| Formula | Case | Theory | Remark | Forward-switching intrinsic Ec, from the steepest gradient of the energy–polarization path [MV/cm] | Intrinsic coercive field from max. dE/dP along the path, backward switching [MV/cm] |
|---|---|---|---|---|---|
| ZrO2 (polar orthorhombic Pca2₁) doped with Ga on 6.25% of the cation sublattice and charge-balanced by vacancies on 1.56% of O sites | (111) film at 0% biaxial strain, one quasi-random Zr30Ga2O63 cell, uniform polarization reversal with the polar and spacer layers swapping roles | r2SCAN+rVV10 | this method missed its lab check; real films switch at far lower fields | 5.2 | 3.1 |
| polar orthorhombic (Pca21) ZrO2 with Nd on 6.25% of the cation sites and compensating vacancies on 1.56% of the O sites | (111) film at 0% biaxial strain, one quasi-random Zr30Nd2O63 cell, uniform polarization reversal through the tetragonal structure | GGA-PBEsol | the same calculation in r2SCAN+rVV10 missed its lab check; real films switch at far lower fields | 7.0 | 10.6 |
| magnesium- and tin-codoped wurtzite GaN, with 16.7% and 16.7% of cation sites occupied, respectively | stress-free, one quasi-random Ga32Mg8Sn8N48 cell, uniform polarization reversal through the layered hexagonal structure | DFT-LDA | the same calculation in r2SCAN+rVV10 missed its lab check; real films switch at far lower fields | 32.1 | 31.9 |
| o-ZrO2 (Pca2₁, polar) | (011) film at 0% biaxial strain, uniform polarization reversal through the tetragonal structure | r2SCAN meta-GGA | the same calculation in r2SCAN+rVV10 missed its lab check; real films switch at far lower fields | 10.3 | 10.4 |
| wurtzite-type ZnO containing Ge at 4.17% of cation sites and charge-balancing cation vacancies at 4.17% of cation sites | stress-free, one quasi-random Zn44Ge2O48 cell, uniform polarization reversal through the layered hexagonal structure | GGA-PBEsol | the same calculation in r2SCAN+rVV10 missed its lab check; real films switch at far lower fields | 15.9 | 15.9 |
| HfO2 (polar orthorhombic Pca2₁) doped with Tm on 6.25% of the cation sublattice and charge-balanced by vacancies on 1.56% of O sites | stress-free, one quasi-random Hf30Tm2O63 cell, uniform polarization reversal through the tetragonal structure | DFT-LDA | the same calculation in r2SCAN+rVV10 missed its lab check; the tetragonal structure is distorted; real films switch at far lower fields | 17.3 | 13.1 |
| ZrO2 (polar orthorhombic Pca2₁) doped with La on 6.25% of the cation sublattice and charge-balanced by vacancies on 1.56% of O sites | (001) film at 0% biaxial strain, one quasi-random Zr30La2O63 cell, uniform polarization reversal with oxygen crossing the cation planes, through Pbcm | r2SCAN+rVV10 | this method missed its lab check; real films switch at far lower fields | 14.4 | 13.9 |
| Hf0.5Zr0.5O2 (polar orthorhombic Pca2₁) doped with Be on 3.12% of the cation sublattice and charge-balanced by vacancies on 1.56% of O sites | (111) film at +2% biaxial strain, one quasi-random Zr16Hf15BeO63 cell, uniform polarization reversal with oxygen crossing the cation planes, through Pbcm | GGA-PBEsol | the same calculation in r2SCAN+rVV10 missed its lab check; real films switch at far lower fields | 15.4 | 14.9 |